{"formula": "diamond cubic Si", "sg": "Fd-3m", "case": "interstitial Fe atom (Fe(i)), charge 0, spin 1, about Td symmetry, nucleus: Si with 4 Si at 2.35 to 2.36 Å, 4.52 Å from the atom with the most spin, mean of 12 alike", "xc": "DD-PBE0 on HSE06 geometries", "remark": "the isotropic part lacks core polarization", "isotropic part of the ²⁹Si hyperfine tensor [MHz]": -2.54, "anisotropic part b of the silicon-29 hyperfine interaction (where A∥ = a + 2b) [MHz]": -0.46}